DFT results

[r2SCAN meta-GGA] amorphous Ga-Zn oxide (Ga:Zn = 2:1), Zn atom (bonded to 5 O; to 4 O without the defect; 3.20 Å from the defect) at interstitial H (charge -1; as H on metal; nearest metals Ga at 1.6 Å, Ga at 2.7 Å, Zn at 2.8 Å, Zn at 3.0 Å and Ga at 3.0 Å) (remark: such values missed their lab check; a learned potential made the glass; usually not the lowest form at this charge; includes a lasting rearrangement of the glass; the sign means little, as η is near 1): nuclear quadrupole coupling constant C_Q of ⁶⁷Zn = 9.5 MHz, η_Q = 0.90
[r2SCAN meta-GGA] a-InZnO (In:Zn = 1:2), Zn atom (bonded to 4 O at 1.90 to 2.04 Å), undefected host, quenched structure no. 4 (remark: such values missed their lab check; a learned potential made the glass; the sign means little, as η is near 1): nuclear quadrupole coupling constant C_Q of ⁶⁷Zn = -12.4 MHz, η_Q = 0.98